First-principles data

When Ti(OiPr)4 adsorbed on bare In0.5Ga0.5As(110) (coverage 0.51 per nm², intact) is calculated with r²SCAN+rVV10 (remark: the alloy is an ordered stand-in), the d_min(Ti_ads-As_surf) is 3.10 Å, the d_min(O_ads-In_surf) is 2.33 Å, the d_min(O_ads-Ga_surf) is 2.07 Å, the maximum change in Ti–O bond length upon adsorption is 0.118 Å and the maximum change in C–O bond length upon adsorption is 0.055 Å.